Simulation summary

- V<sub>2</sub>NaCsO<sub>6</sub> [P-1, No. 2]: r2SCAN meta-GGA crystallographic density D<sub>x</sub> 3.37 g/cm³, cohesive energy (E<sub>coh</sub>) 5.32 eV atom⁻¹